formula & symmetry & system & theory & remark & result \\
\hline
MgK2Cl4 & No. 139 & valence-band holes & HSE06 + SOC & - & Seebeck coefficient (1e+18 cm⁻³ doping, 300 K) 681 μV K⁻¹; Seebeck coefficient (1e+19 cm⁻³ doping, 300 K) 483 μV K⁻¹; Seebeck coefficient (1e+20 cm⁻³ doping, 300 K) 288 μV K⁻¹; Seebeck coefficient (1e+21 cm⁻³ doping, 300 K) 125 μV K⁻¹ \\
GeSbS & No. 52 & valence-band holes & HSE06 + SOC & - & Seebeck coefficient (1e+18 cm⁻³ doping, 300 K) 605 μV K⁻¹; Seebeck coefficient (1e+19 cm⁻³ doping, 300 K) 409 μV K⁻¹; Seebeck coefficient (1e+20 cm⁻³ doping, 300 K) 232 μV K⁻¹; Seebeck coefficient (1e+21 cm⁻³ doping, 300 K) 97 μV K⁻¹ \\
Sr2NbO3N & Cmcm & electrons & HSE06 + SOC & - & Seebeck coefficient (1e+18 cm⁻³ doping, 300 K) -479 μV K⁻¹; Seebeck coefficient (1e+19 cm⁻³ doping, 300 K) -281 μV K⁻¹; Seebeck coefficient (1e+20 cm⁻³ doping, 300 K) -92 μV K⁻¹ \\
ZrHfO4 & No. 2 & negative charge carriers (e⁻) & HSE06 + SOC & - & Seebeck coefficient (1e+18 cm⁻³ doping, 300 K) -581 μV K⁻¹; Seebeck coefficient (1e+19 cm⁻³ doping, 300 K) -383 μV K⁻¹; Seebeck coefficient (1e+20 cm⁻³ doping, 300 K) -195 μV K⁻¹; Seebeck coefficient (1e+21 cm⁻³ doping, 300 K) -63 μV K⁻¹ \\
ScGeSe3 & No. 36 & negative charge carriers (e⁻) & HSE06 + SOC & - & Seebeck coefficient (1e+18 cm⁻³ doping, 300 K) 3 μV K⁻¹; Seebeck coefficient (1e+19 cm⁻³ doping, 300 K) 3 μV K⁻¹; Seebeck coefficient (1e+20 cm⁻³ doping, 300 K) 3 μV K⁻¹; Seebeck coefficient (1e+21 cm⁻³ doping, 300 K) 0 μV K⁻¹ \\
Na2Ca2C3O9 & No. 38 & negative charge carriers (e⁻) & HSE06 + SOC & - & Seebeck coefficient (1e+18 cm⁻³ doping, 300 K) -453 μV K⁻¹; Seebeck coefficient (1e+19 cm⁻³ doping, 300 K) -259 μV K⁻¹; Seebeck coefficient (1e+20 cm⁻³ doping, 300 K) -95 μV K⁻¹; Seebeck coefficient (1e+21 cm⁻³ doping, 300 K) -21 μV K⁻¹ \\
B-type Sc2O3 & No. 12 & negative charge carriers (e⁻) & r2SCAN + SOC & - & Seebeck coefficient (1e+18 cm⁻³ doping, 300 K) -621 μV K⁻¹; Seebeck coefficient (1e+19 cm⁻³ doping, 300 K) -424 μV K⁻¹; Seebeck coefficient (1e+20 cm⁻³ doping, 300 K) -238 μV K⁻¹; Seebeck coefficient (1e+21 cm⁻³ doping, 300 K) -106 μV K⁻¹ \\
BaTeS3 & No. 62 & valence-band holes & r2SCAN + SOC & - & Seebeck coefficient (1e+18 cm⁻³ doping, 300 K) 618 μV K⁻¹; Seebeck coefficient (1e+19 cm⁻³ doping, 300 K) 421 μV K⁻¹; Seebeck coefficient (1e+20 cm⁻³ doping, 300 K) 229 μV K⁻¹; Seebeck coefficient (1e+21 cm⁻³ doping, 300 K) 77 μV K⁻¹ \\
CrCaO4 & No. 141 & valence-band holes & HSE06 + SOC & - & Seebeck coefficient (1e+18 cm⁻³ doping, 300 K) 714 μV K⁻¹; Seebeck coefficient (1e+19 cm⁻³ doping, 300 K) 516 μV K⁻¹; Seebeck coefficient (1e+20 cm⁻³ doping, 300 K) 320 μV K⁻¹; Seebeck coefficient (1e+21 cm⁻³ doping, 300 K) 145 μV K⁻¹ \\
ZnLa2BaS5 & No. 140 & negative charge carriers (e⁻) & HSE06 + SOC & - & Seebeck coefficient (1e+18 cm⁻³ doping, 300 K) -408 μV K⁻¹; Seebeck coefficient (1e+19 cm⁻³ doping, 300 K) -217 μV K⁻¹; Seebeck coefficient (1e+20 cm⁻³ doping, 300 K) -76 μV K⁻¹; Seebeck coefficient (1e+21 cm⁻³ doping, 300 K) -21 μV K⁻¹ \\
Bi2MgO4 & C2/m & electrons & r2SCAN + SOC & - & Seebeck coefficient (1e+18 cm⁻³ doping, 300 K) -432 μV K⁻¹; Seebeck coefficient (1e+19 cm⁻³ doping, 300 K) -239 μV K⁻¹; Seebeck coefficient (1e+20 cm⁻³ doping, 300 K) -84 μV K⁻¹ \\
RbBO2 & No. 167 & negative charge carriers (e⁻) & r2SCAN + SOC & - & Seebeck coefficient (1e+18 cm⁻³ doping, 300 K) -415 μV K⁻¹; Seebeck coefficient (1e+19 cm⁻³ doping, 300 K) -224 μV K⁻¹; Seebeck coefficient (1e+20 cm⁻³ doping, 300 K) -74 μV K⁻¹ \\
Ca3BO3As & No. 194 & valence-band holes & HSE06 + SOC & - & Seebeck coefficient (1e+18 cm⁻³ doping, 300 K) 553 μV K⁻¹; Seebeck coefficient (1e+19 cm⁻³ doping, 300 K) 360 μV K⁻¹; Seebeck coefficient (1e+20 cm⁻³ doping, 300 K) 200 μV K⁻¹; Seebeck coefficient (1e+21 cm⁻³ doping, 300 K) 114 μV K⁻¹ \\
MoLiRbO4 & No. 9 & negative charge carriers (e⁻) & HSE06 + SOC & The electrons are so heavy that they may hop rather than move in bands, which the calculation assumes & Seebeck coefficient (1e+18 cm⁻³ doping, 300 K) -753 μV K⁻¹; Seebeck coefficient (1e+19 cm⁻³ doping, 300 K) -554 μV K⁻¹; Seebeck coefficient (1e+20 cm⁻³ doping, 300 K) -356 μV K⁻¹; Seebeck coefficient (1e+21 cm⁻³ doping, 300 K) -159 μV K⁻¹ \\
Ca3AsN & No. 221 & valence-band holes & r2SCAN + SOC & The undoped crystal's own electrons and holes change the coefficient by 10 μV/K or more up to 10¹⁸ per cm³ at 900 K, and the second set's often at heavier doping and lower temperature too. Those values hang on the gap, and on giving electrons and holes the same relaxation time. r2SCAN usually makes a gap too narrow. HSE06 gives these bands a gap of 1.44 eV & Seebeck coefficient (1e+18 cm⁻³ doping, 300 K) 409 μV K⁻¹; Seebeck coefficient (1e+19 cm⁻³ doping, 300 K) 220 μV K⁻¹; Seebeck coefficient (1e+20 cm⁻³ doping, 300 K) 89 μV K⁻¹; Seebeck coefficient (1e+21 cm⁻³ doping, 300 K) 30 μV K⁻¹ \\
NaK3P2O6F2 & No. 164 & negative charge carriers (e⁻) & r2SCAN + SOC & - & Seebeck coefficient (1e+18 cm⁻³ doping, 300 K) -412 μV K⁻¹; Seebeck coefficient (1e+19 cm⁻³ doping, 300 K) -220 μV K⁻¹; Seebeck coefficient (1e+20 cm⁻³ doping, 300 K) -72 μV K⁻¹ \\
BiYO3 & No. 161 & negative charge carriers (e⁻) & HSE06 + SOC & - & Seebeck coefficient (1e+18 cm⁻³ doping, 300 K) -566 μV K⁻¹; Seebeck coefficient (1e+19 cm⁻³ doping, 300 K) -369 μV K⁻¹; Seebeck coefficient (1e+20 cm⁻³ doping, 300 K) -182 μV K⁻¹; Seebeck coefficient (1e+21 cm⁻³ doping, 300 K) -53 μV K⁻¹ \\
Pb2O(SO4) & C2/m & electrons & HSE06 + SOC & - & Seebeck coefficient (1e+18 cm⁻³ doping, 300 K) -456 μV K⁻¹; Seebeck coefficient (1e+19 cm⁻³ doping, 300 K) -262 μV K⁻¹; Seebeck coefficient (1e+20 cm⁻³ doping, 300 K) -101 μV K⁻¹; Seebeck coefficient (1e+21 cm⁻³ doping, 300 K) -23 μV K⁻¹ \\
SnZnAs2 & No. 115 & negative charge carriers (e⁻) & r2SCAN + SOC & The undoped crystal's own electrons and holes change the coefficient by 10 μV/K or more up to 10¹⁸ per cm³ at 600 K and up to 10¹⁹ at 900 K, and the second set's often at heavier doping and lower temperature too. Those values hang on the gap, and on giving electrons and holes the same relaxation time. r2SCAN usually makes a gap too narrow. HSE06 gives these bands a gap of 0.42 eV & Seebeck coefficient (1e+18 cm⁻³ doping, 300 K) -148 μV K⁻¹; Seebeck coefficient (1e+19 cm⁻³ doping, 300 K) -109 μV K⁻¹; Seebeck coefficient (1e+20 cm⁻³ doping, 300 K) -41 μV K⁻¹ \\
pyrargyrite Ag3SbS3 & No. 161 & negative charge carriers (e⁻) & r2SCAN + SOC & The undoped crystal's own electrons and holes change the coefficient by 10 μV/K or more up to 10¹⁸ per cm³ at 900 K, and the second set's often at heavier doping and lower temperature too. Those values hang on the gap, and on giving electrons and holes the same relaxation time. r2SCAN usually makes a gap too narrow. HSE06 gives these bands a gap of 1.44 eV & Seebeck coefficient (1e+18 cm⁻³ doping, 300 K) -501 μV K⁻¹; Seebeck coefficient (1e+19 cm⁻³ doping, 300 K) -306 μV K⁻¹; Seebeck coefficient (1e+20 cm⁻³ doping, 300 K) -142 μV K⁻¹; Seebeck coefficient (1e+21 cm⁻³ doping, 300 K) -45 μV K⁻¹ \\
AlSrB3O7 & No. 67 & negative charge carriers (e⁻) & HSE06 + SOC & - & Seebeck coefficient (1e+18 cm⁻³ doping, 300 K) -455 μV K⁻¹; Seebeck coefficient (1e+19 cm⁻³ doping, 300 K) -261 μV K⁻¹; Seebeck coefficient (1e+20 cm⁻³ doping, 300 K) -98 μV K⁻¹; Seebeck coefficient (1e+21 cm⁻³ doping, 300 K) -32 μV K⁻¹ \\
V2O5 & No. 12 & valence-band holes & HSE06 + SOC & - & Seebeck coefficient (1e+18 cm⁻³ doping, 300 K) 745 μV K⁻¹; Seebeck coefficient (1e+19 cm⁻³ doping, 300 K) 547 μV K⁻¹; Seebeck coefficient (1e+20 cm⁻³ doping, 300 K) 351 μV K⁻¹; Seebeck coefficient (1e+21 cm⁻³ doping, 300 K) 166 μV K⁻¹ \\
C4H7ClN2Na2O4S & No. 74 & negative charge carriers (e⁻) & HSE06 + SOC & - & Seebeck coefficient (1e+18 cm⁻³ doping, 300 K) -618 μV K⁻¹; Seebeck coefficient (1e+19 cm⁻³ doping, 300 K) -420 μV K⁻¹; Seebeck coefficient (1e+20 cm⁻³ doping, 300 K) -222 μV K⁻¹; Seebeck coefficient (1e+21 cm⁻³ doping, 300 K) -54 μV K⁻¹ \\
Al2O3 & No. 12 & valence-band holes & HSE06 + SOC & - & Seebeck coefficient (1e+18 cm⁻³ doping, 300 K) 652 μV K⁻¹; Seebeck coefficient (1e+19 cm⁻³ doping, 300 K) 454 μV K⁻¹; Seebeck coefficient (1e+20 cm⁻³ doping, 300 K) 258 μV K⁻¹; Seebeck coefficient (1e+21 cm⁻³ doping, 300 K) 83 μV K⁻¹ \\